[N12] tantalum diboride (#141) (remark: doubtful: it includes the strain energy of another functional's geometry): formation energy from the elements = -0.82 eV per atom; vs measured: TaB2 (AlB2 type, P6/mmm): formation enthalpy = -52 kcal/mol, or -0.752 eV/atom (298 K)
[DFT-r2SCAN] PdAu3In3Sn3(11-20) slab (#156), film thickness 6.7 Å: E_vac − EF = 4.35 eV
[r2SCAN+D3(BJ)] Pd2Te2SeS (#156), freestanding sheet, thickness of 3 layers (remark: doubtful): E_vac − EF = 6.14 eV
[HSE12s] Y3AlSe2(001) slab (#71), film thickness 19.0 Å: calculated energy band gap = 0.00 eV
[SOGGA11] rhombohedral cadmium metastannate, neutral point defect Sn_Cd, relative to the pure elements, supercell of 40 atoms (remark: doubtful: it includes the strain energy of another functional's geometry): defect formation enthalpy ΔHf = 0.88 eV
[LAK] cupric oxide (#131), point defect Pd_Cu, dopant: Pd, 25%: electronic DOS in a window of about ±0.4 eV centered on the Fermi energy = 0.547 states/eV per atom
[DFT-HSE06] cotunnite-type europium(II) chloride, neutral point defect V_Cl (12-fold site), 24-site supercell, μ_Eu at the Eu-rich limit (remark: doubtful: it includes the strain energy of another functional's geometry): defect formation enthalpy ΔHf = 0.14 eV
[SevenNet-l3i5 (machine-learned potential)] ordered PtGe0.5Si0.5 (#51): volume = 15.5 Å³/atom